Simulation summary

## Rh dissolved interstitially in a-Si:H with 10% H, EF = (E_VBM + E_CBM)/2
r2SCAN+rVV10 on r2SCAN geometries results
remark: not checked against measurements; a learned potential made the glass; no lower charge was tried
most stable charge state: -1 e

## an extra W atom in organosilicate glass (SiCOH) with two methyl groups to three Si, Fermi level at mid-gap
r2SCAN meta-GGA results
remark: not checked against measurements; the glass is a bond-switching model; a higher charge may be more stable; no lower charge was tried
most stable charge state: 0.00 e

## gallium(III) arsenide (F-43m), F interstitial at the perfect screw dislocation, Burgers vector 1/2⟨110⟩, line along ⟨110⟩, core structure: glide set, reconstructed with a double period, one defect per 16.0 Å of line
HSE06 on r2SCAN geometries results
remark: not checked against measurements
equilibrium charge state q at the dislocation core for EF = E_VBM + Eg/2: 1 e
most stable charge state in the bulk with the Fermi level at mid-gap: -1 e
bulk defect level (+1/-1) above Ev: 0.23 eV

## AlSb (F-43m), S on Sb's site at the Sb core of the 30° Shockley partial, Burgers vector 1/6⟨112⟩, line along ⟨110⟩, glide plane (111), core structure: glide set, with its core atoms paired along the line, one defect per 17.5 Å of line
HSE06 on r2SCAN geometries results
remark: not checked against measurements
equilibrium charge state q at the dislocation core for EF = E_VBM + Eg/2: -1 e
most stable charge state in the bulk with the Fermi level at mid-gap: 1 e
bulk defect level (+1/-1) above Ev: 1.42 eV

## an extra Rh atom in amorphous LaAlO3, Fermi level at mid-gap
HSE06 on r2SCAN geometries results
remark: not checked against measurements; a learned potential made the glass
most stable charge state: 1 e

## W atom dissolved interstitially in amorphous Si2N2O, EF = (E_VBM + E_CBM)/2
PBEsol on r2SCAN geometries results
remark: not checked against measurements; a learned potential made the glass; no lower charge was tried; the guest binds to a flaw of the glass in some cells
most stable charge state: 0.00 e

## extra Ca atom in phosphosilicate glass with one P to eight Si, EF = (E_VBM + E_CBM)/2
DD-PBE0 on r2SCAN geometries results
remark: not checked against measurements; the glass is a bond-switching model; no lower charge was tried
most stable charge state: 2 e

## additional rhodium atom in an amorphous Si-rich SiN:H matrix with 13 atomic percent hydrogen, EF = (E_VBM + E_CBM)/2
HSE06 on r2SCAN geometries results
remark: not checked against measurements; the glass is a bond-switching model; no lower charge was tried
most stable charge state: -1 e

## nickel interstitial in amorphous SiOCN with 11% hydrogen, EF = (E_VBM + E_CBM)/2
r2SCAN meta-GGA results
remark: not checked against measurements; the glass is a bond-switching model
most stable charge state: 0.00 e

## BP (F-43m), Ga on P's site at the P core of the 30° Shockley partial, Burgers vector 1/6⟨112⟩, line along ⟨110⟩, glide plane (111), core structure: glide set, with its core atoms paired along the line, one defect per 12.8 Å of line
HSE06 on r2SCAN geometries results
remark: not checked against measurements
equilibrium charge state q at the dislocation core for EF = E_VBM + Eg/2: -2 e
most stable charge state in the bulk with the Fermi level at mid-gap: -1 e
bulk defect level (+1/0) above Ev: 0.13 eV
bulk defect level (0/-1) above Ev: 0.63 eV
bulk defect level (-1/-2) above Ev: 1.30 eV

## an extra Ag atom in amorphous silicon oxycarbide with 9% C and no H, Fermi level at mid-gap
DD-PBE0 on r2SCAN geometries results
remark: not checked against measurements; the glass is a bond-switching model
most stable charge state: 1 e

## ZnO (P63mc), Cd on Zn's site at the perfect basal screw dislocation, Burgers vector 1/3⟨11-20⟩, line along ⟨11-20⟩, core structure: shuffle set, in the middle of a six-membered ring, one defect per 12.9 Å of line
HSE06 on r2SCAN geometries results
remark: not checked against measurements
equilibrium charge state q at the dislocation core for EF = E_VBM + Eg/2: 0.00 e
most stable charge state in the bulk with the Fermi level at mid-gap: 0.00 e

## Ir atom dissolved interstitially in amorphous La2Hf2O7, EF = (E_VBM + E_CBM)/2
DD-PBE0 on r2SCAN geometries results
remark: not checked against measurements; a learned potential made the glass
most stable charge state: 1 e

## Si (Fd-3m), interstitial Pd at the Frank partial of interstitial type, Burgers vector 1/3⟨111⟩, line along ⟨110⟩, fault plane (111), core structure: 5/7 ring, with every atom fourfold, one defect per 15.4 Å of line
HSE06 on r2SCAN geometries results
remark: not checked against measurements
equilibrium charge state q at the dislocation core for EF = E_VBM + Eg/2: 0.00 e
most stable charge state in the bulk with the Fermi level at mid-gap: 0.00 e

## silicon carbide (P6_3mc), B substituting for Si at an a-type threading edge dislocation (TED), 4H polytype, b = 1/3⟨11-20⟩, line direction [0001], slip plane (1-100), lowest-energy core found, defect spacing 10.1 Å along the line
HSE06 on r2SCAN geometries results
remark: not checked against measurements
equilibrium charge state q at the dislocation core for EF = E_VBM + Eg/2: -1 e
most stable charge state in the bulk with the Fermi level at mid-gap: -1 e
charge transition level ε(0/-1) at the dislocation core, relative to the bulk VBM: 1.36 eV
bulk defect level (0/-1) above Ev: 0.15 eV

## extra Sc atom in methyl-doped organosilicate glass (SiCOH) at one CH3 to three Si, EF = (E_VBM + E_CBM)/2
PBEsol on r2SCAN geometries results
remark: not checked against measurements; the glass is a bond-switching model; a higher charge may be more stable
most stable charge state: 1 e

## aluminum arsenide (F-43m), S_As at the As core of the 90° Shockley partial dislocation, Burgers vector 1/6⟨112⟩, line along ⟨110⟩, glide plane (111), core structure: glide set, with the double-period reconstruction, one defect per 16.1 Å of line
HSE06 on r2SCAN geometries results
remark: not checked against measurements
equilibrium charge state q at the dislocation core for EF = E_VBM + Eg/2: -1 e
most stable charge state in the bulk with the Fermi level at mid-gap: 1 e

## an extra Zn atom in amorphous Nb2O5, Fermi level at mid-gap
r2SCAN+rVV10 on r2SCAN geometries results
remark: not checked against measurements; a learned potential made the glass
most stable charge state: 2 e

## GaP (F-43m), interstitial Ni at the P core of the Lomer edge dislocation, Burgers vector 1/2⟨110⟩, line along ⟨110⟩, glide plane (001), core structure: 5/7 ring, one defect per 15.4 Å of line
HSE06 on r2SCAN geometries results
remark: not checked against measurements; the crystal between the cell's cores is strongly sheared
equilibrium charge state q at the dislocation core for EF = E_VBM + Eg/2: 0.00 e
most stable charge state in the bulk with the Fermi level at mid-gap: 0.00 e
charge transition level ε(0/-2) at the dislocation core, relative to the bulk VBM: 1.36 eV
bulk defect level (+1/0) above Ev: 0.70 eV

## extra Ge atom in phosphosilicate glass with one P to eight Si, EF = (E_VBM + E_CBM)/2
PBEsol on r2SCAN geometries results
remark: not checked against measurements; the glass is a bond-switching model; no lower charge was tried
most stable charge state: 0.00 e

## Bi atom dissolved interstitially in amorphous La2O3, EF = (E_VBM + E_CBM)/2
PBEsol on r2SCAN geometries results
remark: not checked against measurements; a learned potential made the glass; this method may prefer other sites
most stable charge state: 1 e

## indium(III) phosphide (F-43m), Mn_In at the In core of the perfect 60° dislocation, Burgers vector 1/2⟨110⟩, line along ⟨110⟩, glide plane (111), core structure: glide set, with a 5/7 ring and a single period, one defect per 16.7 Å of line
HSE06 on r2SCAN geometries results
remark: not checked against measurements
equilibrium charge state q at the dislocation core for EF = E_VBM + Eg/2: -1 e
most stable charge state in the bulk with the Fermi level at mid-gap: -1 e
bulk defect level (0/-1) above Ev: 0.11 eV

## In atom dissolved interstitially in amorphous CaMgSi2O6, EF = (E_VBM + E_CBM)/2
DD-PBE0 on r2SCAN geometries results
remark: not checked against measurements; a learned potential made the glass
most stable charge state: 3 e

## Ti atom dissolved interstitially in amorphous Al3O3N, EF = (E_VBM + E_CBM)/2
r2SCAN meta-GGA results
remark: not checked against measurements; a learned potential made the glass
most stable charge state: 3 e